Computed values

GaLaPt2 in P63/mmc
functional: SevenNet-0 (machine-learned potential)
lowest optical phonon at the zone centre (negative if imaginary): 39.08 cm⁻¹